DFT results

HSE06 predicts that Mgᵢ in tellurobismuthite (Bi₂Te₃) has a distance between Mg and its nearest neighbor Te in the +2 charge state of 2.93 Å.